First-principles data

Within LDA, Bi₄As₂S₃ in P3̄m1, No. 164 is found to have an average electron effective mass of 0.08 m_0. Within PBEsol, CdPb₃S₃Se in R3m, No. 160 is found to have a m_h* (harmonic average over directions) of 0.657 m_0. Na₃MnH₆ in R3̄, No. 148 (-3.6% (112̄0) biaxial strain, out-of-plane dimension fixed) was studied in r²SCAN+rVV10, where its maximum local spin moment equals 1.648 Bohr magnetons, its strain energy E_s equals 8.075 meV/atom and its ⟨σ_∥⟩ (tension positive) equals -3.650 GPa. NbMo₂ in P4/mmm, No. 123 was studied in PET-OMat-S (machine-learned potential), where its E_f equals -0.08 eV/atom. Li2MgCdN2 in R3m was studied in LDA, where its theoretical bandgap equals 0.48 eV. Within r2SCAN, Ta₂V₄C₃ in P3m1, No. 156 is found to have an ab-plane electron-phonon resistivity at 300 K of 32.82 μΩ·cm, a c-axis ρ_e-ph at 300 K of 33.14 μΩ·cm, a λ_ep of 0.251 and an electronic MFP λ_e (T = 300 K) of 10.60 nm. PtCu in P4/nmm, No. 129 was studied in PBEsol, where its DOS within ~0.2 eV of E_F equals 0.844 states/eV per atom, its average Fermi velocity equals 4.063 10⁵ m/s, its isotropic shear modulus μ (Hill approximation) equals 74.56 GPa, its VRH-averaged elastic modulus E equals 201.1 GPa, its elastic stiffness c11 equals 349.6 GPa and its elastic stiffness c12 equals 149.3 GPa. Within MS-PBEl, CsRbHCl in R3m is found to have an average electron effective mass of 0.55 m_0. Within optPBE-vdW, As₅P₃ in P3m1, No. 156 is found to have an E_f of 0.05 eV/atom. MgGa₂Te₄ in P4̄2m, No. 111 was studied in HSE06, where its a equals 5.988 Å, its lattice parameter c equals 6.344 Å, its ρ equals 4.922 g/cc and its average distance from each atom to its closest neighbor equals 2.672 Å. Ta₂AuAl in Cmm2, No. 35 was studied in TM, where its E_f equals -0.15 eV/atom. Hf2TiPt9 in P-3m1 (-1.5% biaxial strain in the (0001) plane) was studied in r2SCAN, where its a equals 5.546 Å, its lattice parameter c equals 6.963 Å, its ρ equals 19.35 g/cc, its average distance from each atom to its closest neighbor equals 2.763 Å, its shortest Hf nearest-neighbour distance equals 2.773 Å and its maximum first-shell bond length around hafnium equals 2.833 Å. Within LDA, W₂TiMoSe₈ in Pmm2, No. 25 is found to have a cell volume per atom of 19.7 Å³ per atom. Within r²SCAN+D3(BJ), TiMo₃S₆Te₂ in P3m1, No. 156 (+3% (0001) biaxial strain, out-of-plane dimension fixed) is found to have a DOS within ~0.4 eV of E_F of 0.221 states/eV per atom, a strain energy E_s of 24.79 meV/atom and a ⟨σ_∥⟩ (tension positive) of 6.226 GPa. WAl₄ in I4/m, No. 87 was studied in SOGGA, where its DOS within ~0.2 eV of E_F equals 0.505 states/eV per atom. Within WC, Ni₂CuIn in P4/mmm, No. 123 is found to have a DOS within ~0.2 eV of E_F of 0.339 states/eV per atom and an average Fermi velocity of 4.392 10⁵ m/s.